Calculated properties

GaAlAsSb [P3m1]
functional: LDA
lowest optical-branch frequency at the BZ center (negative for an imaginary mode): 50.79 cm⁻¹